Calculated properties

## ordered AlP₀.₅As₀.₅ in Pmn2₁
r²SCAN+D4+SOC results
remark: doubtful
hole conductivity effective mass (directional harmonic mean): 0.328 m_0

## GaTaO₄ (gallium tantalate) in C2/m
DFT-PBEsol results
remark: doubtful
hole conductivity effective mass (directional harmonic mean): 2.696 m_0

## Pb₂CdS₂Se in Cm
DFT-PBEsol results
remark: doubtful
hole conductivity effective mass (directional harmonic mean): 0.331 m_0

## ordered Ba₀.₅Sr₀.₅ScS₃ in Cm
DFT-PBEsol results
hole conductivity effective mass (directional harmonic mean): 0.910 m_0
Voigt–Reuss–Hill shear modulus: 18.87 GPa
VRH-averaged elastic modulus E: 48.38 GPa
ν_VRH: 0.282
polycrystalline P-wave velocity: 4.258 km/s

## InGa₄BP₆ in P3m1
DFT-r2SCAN results
hole conductivity effective mass (directional harmonic mean): 0.293 m_0

## ordered HgAs₁.₂₅P₀.₇₅ in P1
SOGGA results
remark: doubtful
hole conductivity effective mass (directional harmonic mean): 0.476 m_0

## BeMn₃Te₄ in Cm
DFT-HSE06 results
hole conductivity effective mass (directional harmonic mean): 0.661 m_0
largest on-site spin moment: 4.583 Bohr magnetons

## Rb2CaBr2I2 in I4/mmm
r²SCAN+D3(BJ) results
remark: doubtful
hole conductivity effective mass (directional harmonic mean): 1.684 m_0

## ZnGaAlSeTe₃ in P1
DFT-r2SCAN results
hole conductivity effective mass (directional harmonic mean): 0.322 m_0

## PbLaO₂Br in I4mm
DFT-r2SCAN results
hole conductivity effective mass (directional harmonic mean): 2.498 m_0

## Hf₂ZrS₅Se in Cm
HSE06+D3(BJ) results
hole conductivity effective mass (directional harmonic mean): 0.584 m_0

## PbHgS2 in Pmc21
DFT-PBEsol results
remark: doubtful
hole conductivity effective mass (directional harmonic mean): 0.939 m_0

## PbMg₃Zn₂Se₆ in Cm
WC results
hole conductivity effective mass (directional harmonic mean): 1.250 m_0

## Mg4SSeTe2 in R3m
DFT (LDA) results
hole conductivity effective mass (directional harmonic mean): 0.479 m_0

## LiZrPdAl in F4̄3m
WC results
hole conductivity effective mass (directional harmonic mean): 0.895 m_0

## BaCaAg2AsP in C2/m
DFT-r2SCAN results
hole conductivity effective mass (directional harmonic mean): 0.093 m_0
highest phonon frequency at q = 0 for the cell used in the calculation: 266.1 cm-1
excess enthalpy over a mechanical mixture of P3̄m1 BaCaAg₂As₂ and P3̄m1 BaCaAg₂P₂: 1.418 meV atom⁻¹

## AsSe4SF in P1
rVV10 results
hole conductivity effective mass (directional harmonic mean): 0.678 m_0
Voigt–Reuss–Hill shear modulus: 8.48 GPa
VRH-averaged elastic modulus E: 22.01 GPa
highest phonon frequency at q = 0 for the cell used in the calculation: 420.3 cm-1
ν_VRH: 0.297

## ordered Mg₀.₅Cd₀.₅Se₀.₅S₀.₅ in Cc
DFT (LDA) results
hole conductivity effective mass (directional harmonic mean): 0.393 m_0

## CsRbLiBi in P21/m
DFT-PBEsol results
remark: doubtful
hole conductivity effective mass (directional harmonic mean): 1.527 m_0

## LaGaOSeS in P2₁/m
BEEF-vdW results
remark: doubtful
hole conductivity effective mass (directional harmonic mean): 2.231 m_0

## Gd₃RbTl₂S₆ in C2/m
DFT-HSE06 results
hole conductivity effective mass (directional harmonic mean): 0.475 m_0
Voigt–Reuss–Hill shear modulus: 26.75 GPa
VRH-averaged elastic modulus E: 67.02 GPa
highest phonon frequency at q = 0 for the cell used in the calculation: 264.5 cm-1
largest on-site spin moment: 7.018 Bohr magnetons
excess enthalpy over a mechanical mixture of R3̄m GdTlS₂ and R3̄m GdRbS₂: -2.157 meV atom⁻¹

## CdZn2SeTe2 in P2
DFT-r2SCAN results
remark: doubtful
hole conductivity effective mass (directional harmonic mean): 0.337 m_0

## HgZn4S4Se in R3m
DFT-r2SCAN results
hole conductivity effective mass (directional harmonic mean): 0.375 m_0

## Ti2Pt2GeSi in R3m
TASK results
hole conductivity effective mass (directional harmonic mean): 0.641 m_0